DFT results

CdTl3SbO5 (#2) by r²SCAN+rVV10 => theoretical smallest direct gap 1.75 eV
InLu3O6 (#146) by hybrid DFT (HSE06) => theoretical smallest direct gap 5.00 eV, calculated density 9.06 g/cm³
Tl2O (R-3m) by hybrid DFT (HSE06) => theoretical smallest direct gap 1.28 eV
Be3SrLiF9 (#146) by hybrid DFT (HSE06) => theoretical smallest direct gap 9.63 eV